Computed values

Within PBEsol, AuCuSnBi intermetallic in P3m1, #156 (remark: without LO-TO splitting) is found to have a highest-frequency Γ mode without LO–TO splitting of 198 cm-1.

The (101) surface of Pt2Ag3 in I4/mmm (11.0 Å film) was studied in r²SCAN+SOC (remark: doubtful: it includes the strain energy of another functional's geometry), where its surface energy γ equals 1.31 J m-2.

Within r2SCAN, the (110) surface of Zr4TiZn5 in P4/mmm (9.2 Å film) is found to have a surface energy γ of 1.86 J m-2.

Within HSE06, the point defect Rh_i^{×} in La3Rh2Pt7 intermetallic in C2/m, #12 (36-atom cell) is found to have a density of states within about 0.4 eV of the Fermi energy of 0.504 states/eV per atom.

Within HSE06, the point defect Vac_Mo^{×} (site 2 of 2) in SrCaMo2O8 (strontium calcium molybdenum oxide) in I-4m2, #119 (36-atom cell) is found to have a calculated largest gap near EF of 2.973 eV, a calculated highest occupied to lowest unoccupied eigenvalue gap of 2.973 eV, a net magnetic moment of the simulation cell (spin only) of 6 μB and a largest on-site spin moment of 1.419 μB.

A (110)-oriented surface of cubic double perovskite Ba2YMoO6 (5.9 Å film) was studied in BEEF-vdW (remark: doubtful: it includes the strain energy of another functional's geometry), where its surface energy γ equals 1.20 J m-2.

Tl2CdSe2 in Pbam was studied in r2SCAN, where its B0 equals 15 GPa.

The (010) surface of LaCoC2 in Amm2 (11.3 Å film) was studied in BEEF-vdW (remark: doubtful: it includes the strain energy of another functional's geometry), where its surface energy γ equals 1.67 J m-2.

The point defect Se_F (3-fold site) in KH4F5 in I41/a, #88 (1 in 20) was studied in GW (G₀W₀@r²SCAN), where its calculated highest occupied to lowest unoccupied eigenvalue gap equals 5.227 eV.

Vanadium replacing chromium in A15 Cr3Rh (1 in 24) was studied in r2SCAN (remark: doubtful: it includes the strain energy of another functional's geometry), where its substitution energy equals -3.68 eV.

Within LDA, a (110)-oriented surface of TiFeIrGa intermetallic in F-43m, #216 (10.5 Å film) is found to have a net spin moment of 0.17 μ_B/atom.

The point defect Si_W in sanmartinite (ZnWO4) (1 in 4) was studied in r2SCAN, where its a-axis length equals 4.617 Å, its lattice constant b equals 5.673 Å, its unit cell dimension c equals 4.880 Å, its avg. dopant–NN distance (6 neighbors) equals 1.787 Å and its change in cell volume per atom equals -2.787 %.